crystal  space group  case  theory  remark  result
O vacancy near the interface of HfO2 on SiO2 on Si(110)  -  0.3 Å into the amorphous SiO2 from interface 2, the first interface of SiO2 with HfO2, at a site bonded to 1 Hf + 1 Si, Fermi level at the VBM of Si, against O2 molecules  HISS  one site in one model; includes a wider rearrangement of the stack; not converged with the cell's size; not checked against measurements  E_f (q = +2) 2.83 eV
Si3N4  -  Si recoil, β-Si3N4 structure, bonded to 4 N, 182-atom cell at 0 K, kicked about 3° off [0001], 31° from pointing at a bonded neighbour, on a line that passes 0.1 Å from the Si atom 2.9 Å ahead, one trajectory after a recoil of 106 eV  r2SCAN molecular dynamics  -  PKA kinetic energy at t = 3.35 fs 84.12 eV; PKA kinetic energy at t = 5.15 fs 67.65 eV; PKA kinetic energy at t = 7.16 fs 47.82 eV; PKA kinetic energy at t = 10.86 fs 18.74 eV; PKA kinetic energy at t = 16.69 fs 15.01 eV; PKA kinetic energy at t = 24.59 fs 7.60 eV
amorphous SiO2 film on a monolayer of MoS2  -  S atom (bonded to 3 Mo at 2.38 to 2.40 Å; 2.2 Å from the defect's centre; 1.6 Å into the monolayer MoS2 from the interface) at an S vacancy with added 2 F (charge 0; 0.8 Å into the monolayer MoS2 from the interface) in a stack  HSE06 ΔSCF on HSE06+D3(BJ) geometries  atoms' shifts narrowly missed their lab check; one small model of the interface  change in the same atom's S 2p binding energy on introducing the defect 0.07 eV
reaction Ru(chd)(CO)3* → Ru(cyclo[CH2CHCHCHCHCH])(CO)3* + H* on Al-terminated RuAl(100) precovered with 6.2 CH3 per nm²  -  1.61 nm² cell, chd: 1,3-cyclohexadiene  optB88-vdW//rev-vdW-DF2  the same calculation in rev-vdW-DF2 missed its lab check on clean surfaces' barriers; the barrier may be too high, as the path starts above the reactants' lowest state; it binds differently on the clean surface  ΔETS relative to the clean surface (gas-phase reference for both) 2.24 eV
reaction Ni(CH2CHCH2)Cp(g) + 8 H2O2(g) → Ni(s) + 8 CO2(g) + 13 H2(g)  -  -  optB88-vdW//rev-vdW-DF2  this method missed its lab check, putting depositions too far uphill  E_elec(products) − E_elec(reactants) -21.99 eV; reaction free energy ΔG(T = 200 °C, pi = 1 bar for each gas) -30.91 eV; reaction free energy ΔG(T = 300 °C, pi = 1 bar for each gas) -32.27 eV; reaction free energy ΔG(T = 400 °C, pi = 1 bar for each gas) -33.66 eV
hydroxylated monoclinic ZrO2(001), with 7.5 bridging OH per nm²  -  reaction O-AlMeCl* + H2O → O-AlCl(OH)* + CH4 (co-reactant's ligand exchange; following O-H* + AlMe2Cl → O-AlMeCl* + CH4; the grafted Al is bonded to two O and one OH of the surface), 1.07 nm² cell  rev-vdW-DF2//r2SCAN+rVV10  r2SCAN+rVV10 missed its lab check on barriers; a higher saddle may lie on the way; the barrier may be largely the molecule's release from another site  ΔE‡ relative to the adsorbed reactants 1.05 eV; E(TS) − E(separated reactants) 0.13 eV; reverse energy barrier from the product state before desorption 1.86 eV
gaseous CH2CN  -  name: cyanomethyl radical  binary-encounter-Bethe (BEB) theory on G0W0 levels//ωB97X-D3(BJ)  not checked against measurements  electron energy at the ionization cross section maximum 80 eV
decomposition of adsorbed Ru(CH2CHCH2)2 to adsorbed Ru(CH2CHCH2) and adsorbed CH2CHCH2 on the Ru(0001) surface  -  -  rev-vdW-DF2  close to its periodic image, so may depend on the cell's size  Ru-C separation at the saddle point for the dissociating bond 3.14 Å; TS imaginary mode frequency with a frozen slab (absolute value) 118 cm^-1; total net Bader charge of the adsorbed species in the TS geometry -0.61 e
gaseous CrO2(OEt)2  -  name: diethoxodioxochromium  r2SCAN-D4//ωB97X-D3(BJ)  not checked against measurements; the double hybrid and the other functionals disagree  VIE 9.89 eV; E(neutral) − E(anion) with both at the neutral equilibrium geometry 1.21 eV; EA_adiab 2.15 eV; VDE of the anion 2.77 eV
cleavage of the Si–H bond in Si(SiH3)2F-H (Si cluster model) by aqueous NH2O⁻  -  3 further explicit waters, etchant at 1 mol/L, associative path  LC-ωPBE-D3(BJ)/SMD//B3LYP-D4  this method missed its lab check; no saddle was found, so a constrained structure stands in for it  free energy of TS1 (Si–O formation with H transfer) relative to the isolated reactants at 25 °C 26.5 kJ mol⁻¹
W(NtBu)2(NMe2)2 adsorbed on bare AlN(10-10)  -  coverage 0.59 per nm², intact  HSE06-D3//r2SCAN+rVV10  not checked against measurements; at best metastable, as a reacted form is lower in r2SCAN+rVV10  adsorbate binding energy Eb (more negative = stronger binding) -5.25 eV
a shorted capacitor of wurtzite Al0.67Sc0.33N (0001) between Ti-ended TiN(111) electrodes  -  8 cation planes thick, ordered alloy with zigzag chains of the rarer cation, rock-salt TiN strained to fit the film, single domain, with Si in place of all the outermost cations at its top interface  PBEsol with a finer k-mesh on r2SCAN+rVV10 geometries  not checked against measurements; the electrode is strained by up to 5.6%; an interface reacted  energy of the up-polarized state relative to the down-polarized state -1.27 J m-2
freestanding anatase (I41/amd) TiO2 (101) slab with 6 cation layers  -  2×1 cell, bare, doped with 2 Lu for Ti and 1 O vacancy per 39 Å² cell, dopants in the second cation layer  r2SCAN+rVV10  this method missed its lab check  segregation energy of Lu from the film's middle, negative if favorable -0.058 eV per Lu
gallium zinc oxide (amorphous, 5 Ga per 1 Zn)  -  Ga atom (with a share of the trapped electrons; neighbours O at 1.90, 1.91, 2.13 and 2.14 Å; nearest metal Ga at 2.38 Å; 4.44 Å from the defect) at interstitial H (charge -1; as a hydroxyl; nearest metals Ga at 2.3 Å, Ga at 2.4 Å, Ga at 2.6 Å, Ga at 2.7 Å and Zn at 3.1 Å)  LAK ΔSCF on r2SCAN geometries  not checked against measurements; a learned potential made the glass; metals trap two of the electrons; without the cell's charged background, about 0.2 eV higher per unit of positive charge  XPS chemical shift ΔEb of the Ga 2p level relative to its mean in the defect-free film -0.40 eV
monoclinic (P21/c) Hf0.5Zr0.5O2 with Sc on 3.12% of the cation sites and H on 1.56% of the anion sites  -  stress-free, one quasi-random Zr16Hf15ScO63H cell  LDA  not checked against measurements  energy difference from the polar Pca2_1 phase, E − E(Pca2_1) -45.8 meV per formula unit
H interstitial in amorphous In-Ga-Sn-O (In:Ga:Sn = 4:1:1)  -  charge +1, as a hydroxyl whose O is bonded to Ga at 1.93 Å, Sn at 2.23 Å, with the next O 2.26 Å from H  r2SCAN  a learned potential made the glass; this method's wavenumbers just missed their lab check  harmonic O-H stretching frequency 3642 cm^-1; interatomic distance of the O–H bond 0.973 Å; H Bader charge 0.60 e
α-cristobalite SiO2(101) with a single-silanol density of 4.9 nm⁻²  -  band of the O-H stretch of OH bonded to Si (one mode per cell) at the reacting site before the step O-SiMe3* + MoO2Cl2 → O-MoO2Cl* + SiMe3Cl (earlier: SiMe3(NMe2) binds at O-H and loses NMe2 as HNMe2), 1.6 nm² cell  r2SCAN+rVV10  -  mean length of the bonds involved in the stretch 0.963 Å; Cartesian interatomic force constant along the bond 48.9 eV/Å²
zinc-blende InP  -  point defect Rh_{In}, net spin 0 μB at charge +2 and 1 μB at charge +1  HISS + one-dimensional multiphonon theory with HSE06 coupling  such values missed their lab check badly, and real capture can be far faster  direct nonradiative multiphonon hole capture cross section at room temperature, initial charge state +1 1.1e-15 cm²
bare bixbyite Y2O3(111) surface  -  reaction Y(CH3COO)3* + 3 H* (on O) → Y vacancy holding 3 H + Y(CH3COO)3(g) at a top Y atom (originally bonded to 5 O), 1.94 nm² cell  r2SCAN+rVV10  not checked against measurements; a state may be metastable  desorption energy of the volatile etch product 6.68 eV
CoSi2  Fm-3m  point defect F_{i}, under 1 bar each of HF and H2, if no compound forms  RPBE on rescaled r2SCAN geometries  not checked against measurements  log10 of the equilibrium concentration of dissolved F in atoms per host atom at 100 °C -35.4; log10 of the equilibrium concentration of dissolved F in atoms per host atom at 400 °C -21.0; log10 of the equilibrium concentration of dissolved F in atoms per host atom at 800 °C -14.3
HfSiO4  I41/amd  B on Si's site next to interstitial H, charge +1, spin 1/2, about C1 symmetry  PBEsol on HSE06 geometries  -  N↑ − N↓ summed over all B atoms -0.01 electrons; N↑ − N↓ summed over all H atoms 0.00 electrons; N↑ − N↓ summed over all Hf atoms -0.02 electrons; N↑ − N↓ summed over all O atoms 1.03 electrons; N↑ − N↓ summed over all Si atoms 0.00 electrons
the aqueous cleavage of the Si-O bond of Si(OSiH3)(OH)2-OSiH3 (a cluster model of SiO2) by HF2⁻  -  4 further explicit waters, etchant at 1 mol/L, associative path  ωB97M-V/SMD//B3LYP-D4  this method missed its lab check  product-complex free energy at 25 °C, referenced to the free reactants 19.0 kJ mol⁻¹
SiH3(NiPr2) adsorbed on Si(110), with one H on each top Si atom  -  coverage 0.80 per nm², intact  ωB97M-V//r2SCAN+rVV10  not checked against measurements  adsorbate binding energy Eb (more negative = stronger binding) -0.56 eV
SiH2Cl2/Ge(110):H, with each top-layer Ge bonded to a single H  -  coverage 0.74 per nm², intact  ωB97M-V//r2SCAN+rVV10  not checked against measurements  adsorbate binding energy Eb (more negative = stronger binding) -0.33 eV
an O vacancy with added F near the interface of SiO2 on Si(001) (model 3)  -  0.4 Å into the amorphous SiO2 from interface 1  r2SCAN  one site in one model; the passivant doesn't stay bonded at the defect; its rebonding leaves an atom further out short of a bond; its depth differs with its charge; the same calculation in HSE06 missed its lab check  Fermi energy relative to the Si VBM at which charge states +1 and 0 are equally stable 0.13 eV
gaseous Si(NMe2)2  -  name: bis(dimethylamido)silicon  binary-encounter-Bethe (BEB) theory on G0W0 levels//ωB97X-D3(BJ)  not checked against measurements  total ionisation cross section σ_ion for 8 eV electrons 0.00352 Å²; total ionisation cross section σ_ion for 10 eV electrons 0.727 Å²; total ionisation cross section σ_ion for 12 eV electrons 1.81 Å²; total ionisation cross section σ_ion for 15 eV electrons 3.83 Å²; total ionisation cross section σ_ion for 20 eV electrons 8.39 Å²; total ionisation cross section σ_ion for 30 eV electrons 14.9 Å²
a single Co adatom on Ta(110) with Ni in a quarter of its top layer  -  -  PBEsol  the adatom is metastable, as it's lower once it enters or rearranges the surface; the adatom is partly embedded, or the surface buckles under it; functionals disagree on its spin; the added element's arrangement is assumed  adatom–Ni bond length (shortest) at the most stable site 2.13 Å; adatom z coordinate at its ground-state site, with the clean surface's topmost atom at z = 0 0.04 Å; atoms-in-molecules (AIM) charge at the lowest-energy site -0.80 e; absolute value of the Hirshfeld-projected spin moment on the adatom, most stable site 0.00 μB
H2(ads) → 2 H(ads) on Mo(321) covered with 9.0 CO nm⁻²  -  1.11 nm² cell  RPBE//rev-vdW-DF2  the layer has a lower arrangement that the search missed; the search may have missed a lower arrangement of the layer  forward barrier Ea,fwd, referenced to the adsorbed reactant 0.53 eV; ETS relative to the gas-phase reactant 0.54 eV; ΔETS relative to the clean surface (gas-phase reference for both) 0.78 eV
O in-diffusion saddle point for the mixed Si–Ti termination of Ti5Si3(0001)  -  the most weakly bound atom of an adsorbed layer of 4.2 O atoms/nm² (2 per cell), with the others left on the surface, between its most stable site up to 2.15 Å deep and that 2.15 to 4.3 Å deep  rev-vdW-DF2  -  perpendicular height of oxygen measured from the outermost atoms of the clean surface -2.49 Å; O–Ti nearest-neighbour distance 1.90 Å; d(O–O) to the nearest other atom of the adlayer 3.24 Å; net Bader charge of O -1.26 e
Pt(111) (clean surface)  -  ordered monolayer of the phosphonic acid C11H26NO3P (R-PO(OH)2 → RPO3H* + ½ H2, R = 11-aminoundecyl), 4.28 molecules per nm², 2 per cell  rev-vdW-DF2  not checked against measurements  reaction energy per molecule relative to the uncoated surface and gas-phase molecules (negative = favorable) -1.73 eV; area-normalised energy of reaction between the uncoated substrate and the vapour (negative when exothermic) -7.4 eV/nm²; substrate workfunction (WF) before SAM deposition 5.99 eV
C  Fd-3m  H_{i}–Be_{C} pair, net spin 1 μB at charge 0 and 0 μB at charge -1  r2SCAN + one-dimensional multiphonon theory with HSE06 coupling  the carrier changes its orbital on the way; from an extrapolated curve; other routes probably dominate; near or past the s-wave limit, so it only shows fast capture; such values missed their lab check badly, and real capture can be far faster  direct nonradiative multiphonon hole capture cross section at room temperature, initial charge state -1 6e-14 cm²
indium zinc oxide (amorphous, 1 In per 5 Zn)  -  O atom (neighbours Zn at 1.86 Å (which has 4 O), Zn at 1.90 Å (4 O), Zn at 1.91 Å (5 O)), defect-free, quenched sample 6, rearranged to a lower form, 1 eV broadening, energy scale calibrated to ZnO's measured peak  r2SCAN with a full core hole  not checked against measurements; a learned potential made the glass  oxygen K-edge photoabsorption cross section at peak 1 of 3 0.91 Mb; peak absorption cross section at the oxygen K edge (2nd peak out of 3) 0.76 Mb; absolute height of the 3rd of 3 oxygen K-edge absorption peaks 0.43 Mb